Simulation summary

Within r2SCAN, YScGe (space group Pnma, #62) is found to have a total magnetic moment per atom of 0.61 μB per atom. LiSrAlF₆ (space group P6₃22, #182) was studied in r2SCAN, where its total magnetic moment per atom equals 0.00 μB per atom. Experiment gives NiFe2O4 (spinel, Fd-3m) a saturation moment per atom of 0.329 μB (low temperature). Within r²SCAN+U, NiFe2O4 (space group C2) is found to have a total magnetic moment per atom of 0.23 μB per atom. LiLaSi₂S₆ (space group C2, #5) was studied in r2SCAN, where its total magnetic moment per atom equals 0.00 μB per atom. Within r2SCAN, Mn₂AsF (space group P4/mmm, #123) is found to have a total magnetic moment per atom of 0.00 μB per atom. Within PBE, Sc₃Ni₄Al₂Si₂ (space group Immm, #71) is found to have a total magnetic moment per atom of 0.00 μB per atom. Within r2SCAN, U2B2C (space group R-3m) (remark: the magnetic order is undecided) is found to have a total magnetic moment per atom of 0.00 μB per atom. Within r²SCAN+rVV10, Rb₂ZnPdF₆ (space group I4/m, #87) is found to have a total magnetic moment per atom of 0.00 μB per atom.